compound; symmetry; system; functional; remark; DOS within ~0.4 eV of EF [states/eV per atom]
trigonal GaBNSb; P3m1; -; DFT (PBEsol); -; 0.154
monoclinic SnGe15; Cm; -; RPBE; -; 0.069
hexagonal Mo3TaN4; P-6m2; C-for-N substitution (C_N) (next to 3 Mo and 3 Ta), x_C = 25%; DFT (PBEsol); -; 0.348
cubic AgLi3; Fm-3m; neutral Ag vacancy (V_Ag), 32-atom supercell; WC; -; 0.368
SnGe; P3m1; Si substituting for Ge (next to 4 Ge), 1 in 12; optB88-vdW; -; 0.154
orthorhombic Ti4Zr3N7; Immm; Sn-for-Ti substitution (Sn_Ti) (site 2 of 2), x_Sn = 25%; LAK; -; 0.386
TaNb2N3; P-6m2; -; DFT (r2SCAN); doubtful: the average over energy may be far from the value at the Fermi level itself, and can even change the other way; 0.081
trigonal Pd2Si (palladium silicide); P31m; -; DFT (LDA); -; 0.216